At the r²SCAN+rVV10 level, (1,3-cyclohexadiene)(p-cymene)ruthenium adsorbed on AlN(0001) slab in which three of every four top aluminum atoms carry NH₂ and the fourth carries NH₃ (1.00 nm² periodic slab model) (remark: crowded by its periodic images; the polar slab has an unscreened field) shows a nearest molecule-to-surface H-H distance of 2.10 Å and a net QTAIM (Bader) charge of the adsorbed species of -0.02 e.
According to r²SCAN+rVV10, H2 adsorbed on a full inhibitor layer of ethanethiol (bound by EtSH + OH* → C2H5S* + H2O; 4.5 per nm²) on a-Al₂O₃ with a surface OH coverage of 7.2 per nm² (1.11 nm² periodic slab model) (remark: one patch of a glass that a learned potential made; the slab has a lower form) has a nearest molecule-to-surface H-H distance of 2.49 Å and a net QTAIM (Bader) charge of the adsorbed species of 0.00 e.
According to r²SCAN+rVV10, B2H6 adsorbed on model SiOCH: methylated a-SiO₂, 2.8 Si-CH₃ nm⁻², 1.4 OH nm⁻² (1.45 nm² periodic slab model) (remark: one patch of a glass that a learned potential made; the slab may have a lower form) has a nearest molecule-to-surface H-H distance of 1.97 Å and a net QTAIM (Bader) charge of the adsorbed species of 0.02 e.